First-principles data

[one-shot HSE06 on r2SCAN+rVV10 orbitals and geometries] suspended 6-cation-layer-thick TiO2 membrane cut parallel to the (101) plane of anatase (I41/amd), 2 × 1 lateral supercell, no passivation, N_O ×2 and V_O ×1 per 39 Å² cell, dopants in the second cation plane (remark: not checked against measurements; one-shot gaps come out too wide in this compound; the k-mesh can miss a band edge): χ (dopant-side surface) = 4.13 eV, electron affinity Eea of the film face away from the dopants = 4.20 eV, calculated Eg (counting any surface states) = 3.53 eV